Calculated properties

According to GGA-PBEsol, CdHgZn2S4 [I-42m] has a volume of 21.9 Å³/atom.
At the r²SCAN level, tetragonal HfMoGa [P4/nmm] shows a volume of 17.4 Å³/atom.
At the HSE06 level, orthorhombic Y₂RuNiZn [Imm2] (biaxially strained by +1% in the (001) plane) shows a volume of 19.4 Å³/atom.
According to MEAM (force field), tetragonal CoNi₅ [P4/mmm] has a volume of 10.9 Å³/atom.